With r2SCAN+D3(BJ)-ATM, we obtain for trigonal Cs<sub>2</sub>LiInCl<sub>6</sub> (space group P-3m1, #164) a total (electronic + ionic) dielectric constant of 7.1.